Computed values

low-density amorphous InGaZnO₄ (5.53 g/cm³), O atom (bonded to 3 In; 2.78 Å from the defect) at an O vacancy holding one H (charge -1; as H on metal; the missing O was bonded to 3 In and 1 Ga; nearest metals Ga at 1.9 Å, In at 2.6 Å, In at 2.7 Å, In at 3.1 Å and Ga at 3.2 Å) by DFT-r2SCAN (remark: such values missed their lab check; a learned potential made the glass; metals trap two of the electrons, and in HSE06 such forms are almost never as stable as charge +1; includes a lasting rearrangement of the glass) -> ¹⁷O NMR quadrupolar coupling parameter C_Q 4.66 MHz, electric-field-gradient (EFG) asymmetry η 0.63